Simulation summary

trirutile Bi2MgO6 / M06-SX / calculated widest gap near the Fermi level: 1.594 eV / calculated gap between filled and empty levels: 1.594 eV [expt.: optical gap 1.8 eV (diffuse reflectance)]
tetragonal ReCaBa2O6(100) surface, thickness t = 5.9 Å / r2SCAN+SOC / work function: 2.36 eV
cotunnite HfO2, Co-for-Hf substitution, doped with 25% cobalt / PBEsol+DMFT / largest lasting moment of a d shell in the paramagnet: 1.113 μB / largest instantaneous moment of a d shell: 1.643 μB
ordered Hf0.5Zr0.5O2 (space group I4_1/a) / r2SCAN / volume: 11.1 Å³ per atom
Ni6FeMn (space group P4/mmm), neutral Ni vacancy defect (next to 4 Fe and 8 Ni), 32-atom supercell, referenced to the pure elements / PBEsol / formation energy: 2.01 eV
ScYN2(001) surface (space group I4_1/amd), thickness t = 7.0 Å / r2SCAN / surface energy: 1.18 J/m²
ScSb3Se4S2 (space group Pm) / r2SCAN+D3(BJ) / formation energy: -0.70 eV per atom
BiZnSrSb(100) surface (space group I4/mmm), thickness t = 6.7 Å / PET-OMat-S (machine-learned potential) (remark: doubtful: the cell's symmetry or starting geometry may have kept it from a lower structure) / surface energy: 0.49 J/m²
KICl2(11-20) surface (space group P6_3/mmc), thickness t = 10.0 Å / r2SCAN / mean distance to the nearest neighbour: 2.700 Å / distance between the film's outermost nuclei: 7.598 Å / shortest distance between two atoms: 2.568 Å
MnCaF6 (space group C2/m) / HSE06 / net magnetic moment: 0.38 μB per atom
Ti5Si (space group Cmmm), (100) surface, 5.9 Å film / r2SCAN+rVV10 / surface energy: 2.02 J/m²
ScAsTe (space group Pnma) / HSE06 / calculated smallest direct gap: 0.595 eV
In5Te6 (space group C2/m), neutral Te vacancy defect (site 1 of 2), 33 atoms/cell / PBEsol / density of states within about 0.4 eV of the Fermi level: 0.341 states/eV per atom
AuCo2Zr2 (space group P4/mbm), neutral Zr vacancy defect, 30-atom supercell, referenced to the pure elements / PBEsol / formation energy: 3.72 eV
Hf4C3O (space group Cmmm), B-for-C substitution (site 1 of 2), 1/12 substitution / r2SCAN+D3(BJ)+SOC / density of states within about 0.4 eV of the Fermi level: 0.217 states/eV per atom
MoCo2Al (space group Fm-3m), (110) surface, 6.2 Å film / PBEsol / work function: 4.71 eV
Ta2WCN2 (space group P1), S substituting for N (site 2 of 2), 1 in 12 / AM05 / density of states within about 0.4 eV of the Fermi level: 0.213 states/eV per atom
HfSe3 (space group P2_1/m), Pb-for-Se substitution (site 2 of 3), 1/24 substitution / rev-vdW-DF2 (remark: doubtful: it includes the strain energy of another functional's geometry) / substitution energy: 0.05 eV
cristobalite-type GeO2 (space group P4_12_12), neutral Ge vacancy defect, 24 atoms/cell / PBEsol / net spin moment of the cell: 4 μB / largest spin moment on one atom: 0.606 μB
CoC4N2H4Cl2, neutral C vacancy in a sheet, 26-atom cell, from the pure elements / r2SCAN+rVV10 (remark: doubtful: the reference from which the result counts may be unsound) / formation energy: 2.24 eV
AlZnTi3(001) surface (space group Cmcm), thickness t = 7.8 Å / MS-PBEl / work function: 3.73 eV
Hf2N(10-10) surface (space group P-3m1), thickness t = 16.7 Å / r2SCAN / density of states within about 0.2 eV of the Fermi level: 0.807 states/eV per atom
SnGe3Si (space group P1) / HSE06 / density of states within about 0.4 eV of the Fermi level: 0.025 states/eV per atom
AsSBr (space group P2_1/m), free-standing 2D crystal, number of layers: 1 / LDA (remark: doubtful: it includes the strain energy of another functional's geometry) / formation energy: -0.44 eV per atom
ordered Mg0.125Zn0.875S0.875Se0.125 (space group P3m1), neutral Zn vacancy defect (site 2 of 7), 48 atoms/cell / PBEsol+D3(BJ) (remark: doubtful: the moment doesn't fit the electron count, so bands are partly filled on this k-mesh) / calculated widest gap near the Fermi level: 1.878 eV / calculated gap between filled and empty levels: 0.000 eV
Pd3Se2 (space group Cmcm), Cl-for-Se substitution (8-fold site), 1/12 substitution / PBEsol / substitution energy: 0.46 eV
InPt2U2 (space group P4/mbm) / HSE06 (remark: not the ground state) / net magnetic moment: 0.89 μB per atom
Ti3TaIn2 (space group P4/mmm), Hf substituting for Ta, 1 in 4 / MS-B86bl (remark: doubtful: it includes the strain energy of another functional's geometry) / substitution energy: 0.42 eV
TiLu2O5 (space group C2/c) / HSE06 / calculated widest gap near the Fermi level: 4.670 eV / calculated gap between filled and empty levels: 4.670 eV
Zn2Ni6Pt(100) surface (space group C2/m), thickness t = 15.1 Å / vdW-DF / net magnetic moment: 0.25 μB per atom
ordered CdS0.5Se0.5(010) surface (space group Pmmn), thickness t = 11.0 Å / PBEsol / work function: 5.06 eV
cubic CdMn7O12, neutral O vacancy defect, 40 atoms/cell / r2SCAN (remark: doubtful: the average over energy may be far from the value at the Fermi level itself, and can even change the other way) / spin polarisation near the Fermi level: 77.41 %